Computed values

compound	space group	method	remark	volume per atom [Å³/atom]
ScHI2	R3m	HSE06+D3(BJ)	-	22
ScMnGe	Pnma	MACE-MPA-0 (machine-learned potential)	not the ground state	17
MgLa2Zn	Fm-3m	DFT-PBEsol	-	27
V5Ir	Cmmm	PET-OMat-S (machine-learned potential)	-	13
InGa3P3As	R3m	SevenNet-l3i5 (machine-learned potential)	-	23
ZrWAg	P4/nmm	DFT-r2SCAN	-	19
Rh2CuNiAl2	Fmm2	DFT-r2SCAN	-	15
SrCaPtLi	Cm	DFT-HSE06	-	31